Calculations on CaAu2GaAl (P4/nmm) with MACE-MPA-0 (machine-learned potential) yield an elastic modulus C44 of 20.04 GPa, a Voigt-Reuss-Hill Poisson ratio ν_VRH of 0.379, a longitudinal sound speed in the polycrystalline material of 3.298 km s⁻¹, a transverse elastic wave velocity in the polycrystal of 1.455 km s⁻¹ and a Debye temperature from elastic constants of 178.0 K. With EAM (force field), we obtain for Ni2Cu3Al3 intermetallic (P-62m) an elastic modulus C44 of 37.92 GPa, a Voigt-Reuss-Hill Poisson ratio ν_VRH of 0.410, a longitudinal sound speed in the polycrystalline material of 4.394 km s⁻¹, a transverse elastic wave velocity in the polycrystal of 1.715 km s⁻¹ and a Debye temperature from elastic constants of 240.2 K. With MACE-MPA-0 (machine-learned potential), we obtain for the titanium tantalum niobium carbide Ti2TaNbC4 (P4mm) an elastic modulus C44 of 178.4 GPa, a Voigt-Reuss-Hill Poisson ratio ν_VRH of 0.225, a longitudinal sound speed in the polycrystalline material of 8.499 km s⁻¹, a transverse elastic wave velocity in the polycrystal of 5.061 km s⁻¹ and a Debye temperature from elastic constants of 755.5 K. Calculations on Ca2CuAu intermetallic (Cmmm) with SevenNet-0 (machine-learned potential) yield an elastic modulus C44 of 20.44 GPa, a Voigt-Reuss-Hill Poisson ratio ν_VRH of 0.319, a longitudinal sound speed in the polycrystalline material of 3.382 km s⁻¹, a transverse elastic wave velocity in the polycrystal of 1.743 km s⁻¹ and a Debye temperature from elastic constants of 203.6 K. With SevenNet-0 (machine-learned potential), we obtain for the barium manganese iridium arsenide BaMnIrAs2 (I-4m2) (remark: not the ground state) an elastic modulus C44 of 17.23 GPa, a Voigt-Reuss-Hill Poisson ratio ν_VRH of 0.330, a longitudinal sound speed in the polycrystalline material of 3.191 km s⁻¹, a transverse elastic wave velocity in the polycrystal of 1.606 km s⁻¹ and a Debye temperature from elastic constants of 191.7 K. Calculations on FeCo3Ni12 intermetallic (P4/mmm) with MEAM (force field) yield an elastic modulus C44 of 123.1 GPa and a Voigt-Reuss-Hill Poisson ratio ν_VRH of 0.292. Calculations on Fe2PtPd intermetallic (P4/mmm) with PET-OMat-S (machine-learned potential) yield an elastic modulus C44 of 167.4 GPa, a Voigt-Reuss-Hill Poisson ratio ν_VRH of 0.108, a longitudinal sound speed in the polycrystalline material of 4.696 km s⁻¹, a transverse elastic wave velocity in the polycrystal of 3.112 km s⁻¹ and a Debye temperature from elastic constants of 430.7 K. Calculations on AcSbOSe2 (P4/nmm) with SevenNet-l3i5+D3(BJ) (machine-learned potential) yield an elastic modulus C44 of 5.97 GPa and a Voigt-Reuss-Hill Poisson ratio ν_VRH of 0.374. Calculations on Pd5Ag4 (I4/mmm) with EAM (force field) yield an elastic modulus C44 of 59.18 GPa, a Voigt-Reuss-Hill Poisson ratio ν_VRH of 0.377, a longitudinal sound speed in the polycrystalline material of 4.176 km s⁻¹, a transverse elastic wave velocity in the polycrystal of 1.856 km s⁻¹ and a Debye temperature from elastic constants of 249.4 K. With SevenNet-l3i5 (machine-learned potential), we obtain for the strontium ruthenium osmium oxide SrRuOsO6 (P312) an elastic modulus C44 of 28.37 GPa, a Voigt-Reuss-Hill Poisson ratio ν_VRH of 0.344, a longitudinal sound speed in the polycrystalline material of 4.509 km s⁻¹, a transverse elastic wave velocity in the polycrystal of 2.201 km s⁻¹ and a Debye temperature from elastic constants of 303.9 K. With MACE-MPA-0 (machine-learned potential), we obtain for Ca6Pd2Ge (P-62m) an elastic modulus C44 of 27.13 GPa, a Voigt-Reuss-Hill Poisson ratio ν_VRH of 0.302, a longitudinal sound speed in the polycrystalline material of 4.001 km s⁻¹, a transverse elastic wave velocity in the polycrystal of 2.129 km s⁻¹ and a Debye temperature from elastic constants of 233.8 K. Calculations on HfPt2Cu intermetallic (I4/mmm) with PET-MAD-S 1.6 (machine-learned potential) yield an elastic modulus C44 of 78.80 GPa, a Voigt-Reuss-Hill Poisson ratio ν_VRH of 0.331, a longitudinal sound speed in the polycrystalline material of 3.998 km s⁻¹, a transverse elastic wave velocity in the polycrystal of 2.011 km s⁻¹ and a Debye temperature from elastic constants of 269.8 K. Calculations on Pd3Au3Ga2 intermetallic (P-62m) with PET-MAD-S 1.6 (machine-learned potential) yield an elastic modulus C44 of 49.56 GPa, a Voigt-Reuss-Hill Poisson ratio ν_VRH of 0.386, a longitudinal sound speed in the polycrystalline material of 3.567 km s⁻¹, a transverse elastic wave velocity in the polycrystal of 1.540 km s⁻¹ and a Debye temperature from elastic constants of 206.3 K. With PET-OMAD-S (machine-learned potential), we obtain for Y2Pd2Au intermetallic (P4/mbm) an elastic modulus C44 of 39.60 GPa, a Voigt-Reuss-Hill Poisson ratio ν_VRH of 0.354, a longitudinal sound speed in the polycrystalline material of 3.840 km s⁻¹, a transverse elastic wave velocity in the polycrystal of 1.827 km s⁻¹ and a Debye temperature from elastic constants of 224.2 K. With EAM (force field), we obtain for Ti3W4 intermetallic (R-3m) an elastic modulus C44 of 75.36 GPa, a Voigt-Reuss-Hill Poisson ratio ν_VRH of 0.293, a longitudinal sound speed in the polycrystalline material of 4.923 km s⁻¹, a transverse elastic wave velocity in the polycrystal of 2.662 km s⁻¹ and a Debye temperature from elastic constants of 346.0 K. With EAM (force field), we obtain for NiCuAl3 intermetallic (R3m) (remark: doubtful: it relaxed to a cell whose proportions differ from the given one's by over 8%) an elastic modulus C44 of 31.40 GPa, a Voigt-Reuss-Hill Poisson ratio ν_VRH of 0.334, a longitudinal sound speed in the polycrystalline material of 5.403 km s⁻¹, a transverse elastic wave velocity in the polycrystal of 2.695 km s⁻¹ and a Debye temperature from elastic constants of 367.7 K. With DFT (r2SCAN), we obtain for LiIn2BiSe2 (I-4m2) an elastic modulus C44 of 20.00 GPa, a Voigt-Reuss-Hill Poisson ratio ν_VRH of 0.303, a longitudinal sound speed in the polycrystalline material of 3.114 km s⁻¹, a transverse elastic wave velocity in the polycrystal of 1.655 km s⁻¹ and a Debye temperature from elastic constants of 177.1 K. With SevenNet-0 (machine-learned potential), we obtain for Sr5Bi2O2 (P4/mmm) an elastic modulus C44 of 16.18 GPa, a Voigt-Reuss-Hill Poisson ratio ν_VRH of 0.354, a longitudinal sound speed in the polycrystalline material of 3.174 km s⁻¹, a transverse elastic wave velocity in the polycrystal of 1.511 km s⁻¹ and a Debye temperature from elastic constants of 163.4 K. Calculations on the titanium palladium nitride Ti2PdN (R-3m) with MACE-MPA-0 (machine-learned potential) yield an elastic modulus C44 of 48.81 GPa, a Voigt-Reuss-Hill Poisson ratio ν_VRH of 0.316, a longitudinal sound speed in the polycrystalline material of 5.834 km s⁻¹, a transverse elastic wave velocity in the polycrystal of 3.025 km s⁻¹ and a Debye temperature from elastic constants of 429.7 K. Calculations on NiIn3 (P42/mnm) with PET-OMat-S (machine-learned potential) yield an elastic modulus C44 of 23.76 GPa, a frequency of the highest optical mode at Γ in the computed cell of 202.7 cm⁻¹, a Voigt-Reuss-Hill Poisson ratio ν_VRH of 0.355, a longitudinal sound speed in the polycrystalline material of 3.292 km s⁻¹, a transverse elastic wave velocity in the polycrystal of 1.560 km s⁻¹ and a Debye temperature from elastic constants of 187.1 K. Calculations on BeZn4S3Te2 (R3m) with PET-OMat-S (machine-learned potential) yield an elastic modulus C44 of 24.60 GPa, a Voigt-Reuss-Hill Poisson ratio ν_VRH of 0.301, a longitudinal sound speed in the polycrystalline material of 4.470 km s⁻¹, a transverse elastic wave velocity in the polycrystal of 2.386 km s⁻¹ and a Debye temperature from elastic constants of 280.7 K. With PET-OMat-S (machine-learned potential), we obtain for the titanium indium aluminum nitride TiIn3Al4N8 (P3m1) an elastic modulus C44 of 51.50 GPa, a frequency of the highest optical mode at Γ in the computed cell of 693.2 cm⁻¹, an energy relative to the composition-weighted average of TiAlN2 and InAlN2 in their P3m1 forms of 11.57 meV atom⁻¹, a Voigt-Reuss-Hill Poisson ratio ν_VRH of 0.311, a longitudinal sound speed in the polycrystalline material of 6.742 km s⁻¹ and a transverse elastic wave velocity in the polycrystal of 3.534 km s⁻¹. Calculations on the tantalum niobium silicide TaNb2Si2 (P4/mbm) with PET-OMAD-S (machine-learned potential) yield an elastic modulus C44 of 110.9 GPa, a frequency of the highest optical mode at Γ in the computed cell of 454.1 cm⁻¹, an energy relative to the composition-weighted average of Nb3Si2 and Ta3Si2 in their P4/mbm forms of -15.98 meV atom⁻¹, a Voigt-Reuss-Hill Poisson ratio ν_VRH of 0.268, a longitudinal sound speed in the polycrystalline material of 5.922 km s⁻¹ and a transverse elastic wave velocity in the polycrystal of 3.332 km s⁻¹. Calculations on Ni3AgAl4 (R3m) with EAM (force field) yield an elastic modulus C44 of 31.34 GPa, a Voigt-Reuss-Hill Poisson ratio ν_VRH of 0.331, a longitudinal sound speed in the polycrystalline material of 4.750 km s⁻¹, a transverse elastic wave velocity in the polycrystal of 2.390 km s⁻¹ and a Debye temperature from elastic constants of 324.8 K. With PET-OMat-S (machine-learned potential), we obtain for the copper germanide Cu8Ge (I4/mmm) an elastic modulus C44 of 63.53 GPa, a Voigt-Reuss-Hill Poisson ratio ν_VRH of 0.356, a longitudinal sound speed in the polycrystalline material of 4.540 km s⁻¹, a transverse elastic wave velocity in the polycrystal of 2.147 km s⁻¹ and a Debye temperature from elastic constants of 312.2 K. With SevenNet-0 (machine-learned potential), we obtain for ordered Li3As0.5Sb0.5 (P-6m2) an elastic modulus C44 of 12.27 GPa, a Voigt-Reuss-Hill Poisson ratio ν_VRH of 0.284, a longitudinal sound speed in the polycrystalline material of 4.354 km s⁻¹, a transverse elastic wave velocity in the polycrystal of 2.392 km s⁻¹ and a Debye temperature from elastic constants of 301.8 K. Calculations on the sodium silver gallium telluride NaAgGa2Te4 (I-42m) with PET-OMat-S+D3(BJ) (machine-learned potential) yield an elastic modulus C44 of 3.61 GPa, a frequency of the highest optical mode at Γ in the computed cell of 227.2 cm⁻¹, a Voigt-Reuss-Hill Poisson ratio ν_VRH of 0.412, a longitudinal sound speed in the polycrystalline material of 2.962 km s⁻¹, a transverse elastic wave velocity in the polycrystal of 1.145 km s⁻¹ and a Debye temperature from elastic constants of 122.0 K. Calculations on Fe4Pd5 intermetallic (I4/mmm) with MACE-MPA-0 (machine-learned potential) yield an elastic modulus C44 of 95.39 GPa, a Voigt-Reuss-Hill Poisson ratio ν_VRH of 0.323, a longitudinal sound speed in the polycrystalline material of 5.041 km s⁻¹, a transverse elastic wave velocity in the polycrystal of 2.579 km s⁻¹ and a Debye temperature from elastic constants of 355.4 K. With PET-OMat-S (machine-learned potential), we obtain for Ru6RhAl7 intermetallic (P4/mmm) an elastic modulus C44 of 119.4 GPa and a Voigt-Reuss-Hill Poisson ratio ν_VRH of 0.282. With EAM (force field), we obtain for Co3Ni2Ag (P-6m2) an elastic modulus C44 of 38.43 GPa, a Voigt-Reuss-Hill Poisson ratio ν_VRH of 0.350, a longitudinal sound speed in the polycrystalline material of 4.725 km s⁻¹, a transverse elastic wave velocity in the polycrystal of 2.272 km s⁻¹ and a Debye temperature from elastic constants of 329.9 K. Calculations on Au2Ga2Sn intermetallic (P63/mmc) with PET-MAD-S 1.6 (machine-learned potential) yield an elastic modulus C44 of 23.02 GPa, a Voigt-Reuss-Hill Poisson ratio ν_VRH of 0.375, a longitudinal sound speed in the polycrystalline material of 3.248 km s⁻¹, a transverse elastic wave velocity in the polycrystal of 1.450 km s⁻¹ and a Debye temperature from elastic constants of 178.0 K. Calculations on the francium potassium silver phosphide Fr3K2AgP2 (R-3m) with PET-MAD-S 1.6 (machine-learned potential) yield an elastic modulus C44 of 4.48 GPa, a frequency of the highest optical mode at Γ in the computed cell of 265.0 cm⁻¹, a Voigt-Reuss-Hill Poisson ratio ν_VRH of 0.360, a longitudinal sound speed in the polycrystalline material of 2.405 km s⁻¹, a transverse elastic wave velocity in the polycrystal of 1.125 km s⁻¹ and a Debye temperature from elastic constants of 114.1 K.